Simulation summary

Task: estimate the r²SCAN result for WMoS2SeTe in P3m1.
Answer: calculated gap between filled and empty levels 0.000 eV

Task: estimate the SCAN result for palladium diselenide (PdSe2) in Pa-3, No. 205.
Answer: calculated gap between filled and empty levels 0.000 eV

Q: What does HSE give for Au substituting for Ge in ilmenite-type MgGeO3 in R-3 (1 in 14)?
A: The calculated gap between filled and empty levels is 2.249 eV, the net spin moment of the cell is 1 μB and the largest spin moment on one atom is 0.393 μB.

Task: estimate the DD-RSH-CAM result for Ag substituting for Si (site 1 of 2) in 4H-SiC in P63mc (1 in 16).
Answer: calculated gap between filled and empty levels 0.000 eV

Task: estimate the GGA-PBEsol result for a Ce substitutional on Gd (Ce_Gd) in CuGdO2 in P63/mmc, No. 194 (1 in every 8 substituted) (remark: doubtful).
Answer: calculated gap between filled and empty levels 0.000 eV

Task: estimate the GGA-PBEsol result for a Se substitutional on P (Se_P) in ordered InP0.25As0.5Sb0.25 in P-4m2, No. 115 (1 in every 4 substituted).
Answer: calculated gap between filled and empty levels 0.000 eV

Q: What does optPBE-vdW give for a neutral F interstitial (F_i) in Ga7P3As2Sb2 in Cm, No. 8 (42-site supercell)?
A: The calculated gap between filled and empty levels is 0.000 eV.

Task: estimate the MS1 result for a neutral Sb antisite on the As site (Sb_As) (site 3 of 3) in Ga7As5Sb2 in Imm2, No. 44 (28-site supercell).
Answer: calculated gap between filled and empty levels 0.122 eV

Q: What does HSE give for a N substitutional on S (N_S) in AgPd3S4 in P42/m, No. 84 (1 in every 16 substituted)?
A: The calculated gap between filled and empty levels is 0.000 eV.

Q: What does vdW-DF-cx give for Pb substituting for Ag in Ag2HgSnSe2Te2 in C2 (1 in 8)?
A: The calculated gap between filled and empty levels is 0.000 eV.

Q: What does HISS give for a neutral P-on-In antisite in InAl3P3As in Pmm2 (32-atom cell) (remark: doubtful: the k-points may have missed a band edge, or a crossing of bands)?
A: The calculated gap between filled and empty levels is 0.539 eV.

Q: What does HSE give for a neutral Ge antisite on the Ag site (Ge_Ag) in HgCuAgGeTe4 in I-4, No. 82 (32-site supercell)?
A: The calculated gap between filled and empty levels is 0.000 eV.

Task: estimate the DFT-LDA result for a Sn substitutional on Mo (Sn_Mo) in zinc molybdate (ZnMoO4) in P2/c, No. 13 (1 in every 4 substituted).
Answer: calculated gap between filled and empty levels 0.000 eV

Task: estimate the HSE result for a neutral Ga antisite on the Al site (Ga_Al) (next to 3 N and 1 P) in ordered Ga1.25Al0.75NP in R3m, No. 160 (48-site supercell).
Answer: calculated gap between filled and empty levels 0.000 eV

Task: estimate the HSE result for a neutral Lu interstitial in La2YLuO6 in R3 (30-atom cell).
Answer: calculated gap between filled and empty levels 0.000 eV

Task: estimate the rev-vdW-DF2 result for a Pb substitutional on Bi (Pb_Bi) in BiSbTe3 in R3m, No. 160 (25% Pb substitution).
Answer: calculated gap between filled and empty levels 0.000 eV

Q: What does HSE give for a B substitutional on Ga (B_Ga) (site 1 of 7) in Ga7P3Sb4 in Cm, No. 8 (1 in every 21 substituted)?
A: The calculated gap between filled and empty levels is 0.123 eV.

Task: estimate the r²SCAN result for a Pt substitutional on Zn (Pt_Zn) in stannite-type ZnCu2SiTe4 (1 in every 4 substituted).
Answer: calculated gap between filled and empty levels 0.000 eV

Q: What does r²SCAN+D3(BJ) give for P substituting for S (next to 2 Pt and 1 Zr) in ZrPt3S3Se5 in Pm (1 in 6)?
A: The calculated gap between filled and empty levels is 0.000 eV.

Q: What does r²SCAN+D3(BJ)-ATM give for a Te substitutional on I (Te_I) in ZrIBr2 in Amm2, No. 38 (1 in every 8 substituted)?
A: The calculated gap between filled and empty levels is 0.000 eV.

Q: What does GGA-PBEsol give for a neutral Al antisite on the P site (Al_P) (site 1 of 4) in ordered Ga0.75Al0.25P in P-1, No. 2 (32-site supercell)?
A: The calculated gap between filled and empty levels is 0.000 eV.

Q: What does HSE give for a neutral vacant Bi site (Va_Bi) in BiIn2SbTe4 in P2/m, No. 10 (32-site supercell)?
A: The calculated gap between filled and empty levels is 0.000 eV.

Task: estimate the GGA-PBEsol result for a Ni substitutional on Cu (Ni_Cu) in chalcopyrite copper aluminium diselenide (1 in every 16 substituted).
Answer: calculated gap between filled and empty levels 0.019 eV

Task: estimate the GGA-PBEsol result for a Ru substitutional on Ni (Ru_Ni) (site 1 of 2) in α-nickel molybdate in C2/m, No. 12 (1 in every 4 substituted).
Answer: calculated gap between filled and empty levels 0.166 eV